Simulation summary

[BEEF-vdW] Cu2InSeS2 (Cc), Sb substituting for Se, 1 in 6: electronic DOS in a window of about ±0.4 eV centered on the Fermi energy = 0.450 states/eV per atom
[HSE03] Ta₂NbP, film with its surfaces parallel to the (010) planes, slab thickness of about 14 Å, surface indexed in the ordered cell: E_vac − E_F = 4.5 eV